DFT results

When I$_{\mathrm{Se}}$ in Sc$_5$PSe$_4$ in I4/m (1 in 12) is calculated with r2SCAN+SOC, the DOS near E$_F$ (about ±0.4 eV) is 0.485 states/eV per atom.
When CePd2In8 in C2/m is calculated with hybrid DFT (HSE06), the DOS near E$_F$ (about ±0.4 eV) is 0.450 states/eV per atom.
We ran hybrid DFT (HSE06) on Si substituting for Al in Zr6RhAl2 in P-62m (1 in 6) and found that its DOS near E$_F$ (about ±0.4 eV) is 0.764 states/eV per atom.
When Pd3Au4AgSn8 in P-3m1 is calculated with DFT (PBEsol), the DOS near E$_F$ (about ±0.4 eV) is 0.370 states/eV per atom.